Crystal  System  Functional  Remark  A_iso(¹⁷⁷Hf) [MHz]  ¹⁷⁷Hf dipolar HFC A_dip (A∥ = A_iso + 2A_dip) [MHz]
monoclinic hafnium oxide  Tc substitutional on Hf, charge -2, spin 1/2, about C1 symmetry, nucleus: Hf with 7 O at 2.00 to 2.25 Å, 3.28 Å from the atom with the most spin  r2SCAN on HSE06 geometries  hardly checked against measurements for such a metal; the isotropic part lacks core polarization  7.25  0.30